| Compound | Space group | System | Method | Remark | Result |
|---|---|---|---|---|---|
| tetragonal BaPbTi2O6 | #123 | cell parameters taken from SrPbTi2O6 | RPBE | doubtful | effective mass of electrons 0.65 m_e |
| orthorhombic ScSbO4 | #65 | under +1.8% shear between [001] and [010] | PBE | doubtful: the differences between the cells may be largely numerical noise or rounding | harmonic mean of the directional hole effective masses 1.748 m_e |
| Cu3Cl2Br | Immm | - | revPBE | - | volume 19.2 Å^3/atom |
| orthorhombic ZrGeO4 | #51 | - | RPBE | - | computed minimum direct band gap 1.921 eV |